First-principles data

According to DFT-r2SCAN, an In atom (bonded to 6 O; 2.72 Å from the defect) at interstitial H (charge +1; as a hydroxyl; nearest metals In at 2.7 Å, In at 2.7 Å, Ga at 2.9 Å, In at 3.6 Å and Ga at 4.0 Å) in InGaZnO4 in a low-density amorphous state at 5.53 g/cm³ (remark: such values missed their lab check, which had only other elements; a learned potential made the glass) has a ¹¹⁵In quadrupolar coupling constant C_Q of 217 MHz and an EFG asymmetry parameter η of 0.23.